Calculated properties

- WC in P-6m2, S trapped at a vacancy of C, S adjacent to 6 W and 8 C, including the cost of creating the vacancy, H2S as S source with H2 as by-product, elemental reservoir for the removed C: r2SCAN meta-GGA (remark: not checked against measurements) solution energy (without zero-point energy) 1.03 eV, solution energy (with zero-point energy) 0.99 eV
- amorphous organosilicate dielectric (SiCOH) containing one -CH3 group per silicon atom (simulated as Si22C22O33H66), one Cl2 molecule, at the minimum-energy site of one simulation cell, centre 2.2 Å from the closest atom of the guest-free glass, closest contact Cl···O = 2.58 Å: r2SCAN on r2SCAN+rVV10 geometries (remark: not checked against measurements; the glass is a bond-switching model; for the intact gas, which may also react with the glass) solution energy (from the free gas, negative if bound) -0.03 eV
- added Mo atom in a-SrTiO3, q = 0, ensemble mean over amorphous models, lowest-energy site in each: r2SCAN+rVV10 on r2SCAN geometries (remark: not checked against measurements; a learned potential made the glass) solution energy (against bulk Mo) 2.59 eV, solution energy (against a free Mo atom) -3.40 eV
- NbC in Fm-3m, interstitial Pd: PBEsol on r2SCAN geometries (remark: not checked against measurements; the ideal crystal is unstable in this method; it pushes an atom of C off its site) solution energy (against bulk Pd) 6.82 eV